Computed values

When orthorhombic O₂₄Sb₇Y₉ (Cmm2) is calculated with hybrid DFT (HSE06), the theoretical energy gap is 3.56 eV.
When hexagonal FN₄SiY₃ (P6₃mc) is calculated with DFT (r2SCAN), the volume per atom is 13.5 Å^3/atom.
When monoclinic Cu₂MnO₆SnZn₂ (Pm) is calculated with r2SCAN+U, the enthalpy of formation is -1.51 eV per atom.
We ran DFT (r2SCAN) on monoclinic AgO₅SmU (C2/m) (remark: 4f moments left out; the magnetic order is undecided) and found that its net magnetization is 0.00 μB per atom.
When trigonal As₄SiTe₇ (P3̄m1) is calculated with r2SCAN+rVV10, the density is 6.17 g/cm³, the decomposition energy (negative if stable) is 73 meV atom⁻¹ and the cohesive energy (E_coh) is 2.84 eV per atom.
When the (210) surface of cubic NbSn (P2₁3) is calculated with DFT (r2SCAN) (remark: perhaps lowered by a distortion), the specific surface energy is 1.48 J m⁻².
When orthorhombic CaGa₂O₅Pt (Pccn) is calculated with DFT (r2SCAN), the enthalpy of formation is -1.96 eV per atom.
We ran DFT (r2SCAN) on cubic Mn (P4₁32) and found that its net magnetization is 0.00 μB per atom.
We ran DFT (r2SCAN) on monoclinic FeGe₃Mn₃ (Cm) and found that its volume per atom is 15.4 Å^3/atom.
When rhombohedral MgRu₃YZn (R3m) is calculated with DFT (r2SCAN), the shear modulus G is 28 GPa and the elastic modulus (E) is 79 GPa.
We ran PET-MAD, harmonic, on a structure that the potential relaxed and DFT didn't on monoclinic FO₄Sr₂V (P2₁/c) and found that its lowest Γ-point optical phonon frequency from a machine-learned potential (negative if imaginary) is 61 cm⁻¹, its highest Γ-point phonon frequency without LO-TO splitting (machine-learning potential) is 899 cm⁻¹, its lowest phonon frequency at cell-doubling wavevectors from a machine-learning potential (negative if imaginary) is 24 cm⁻¹, its MLIP minimum phonon frequency ω_min (negative if imaginary, otherwise 0) is 0 cm⁻¹, its phonon ω_max (MLIP) is 926 cm⁻¹ and its mean phonon frequency ⟨ω⟩ (MLIP) is 320 cm⁻¹.
We ran PBEsol+DMFT at 600 K with a fixed double counting on orthorhombic InPbS₄Ti (Pnma) (double counting: fixed, bands: pbesol, kelvin: 600) and found that its magnetic-ion contribution to the states at the poorer edge of the DMFT gap (0 if there is no gap or a wide band sets it) is 0.00 %.